First-principles data

tetragonal (P42/nmc) ZrO2 with La on 6.25% of the cation sites, Ce on 3.12% of the cation sites and compensating vacancies on 1.56% of the O sites, stress-free, one quasi-random Zr29La2CeO63 cell / r2SCAN+rVV10 / mean Z* of La 4.27 e / mean Z* of Zr 5.43 e / mean Z* of Ce 5.36 e / mean Z* of O -2.72 e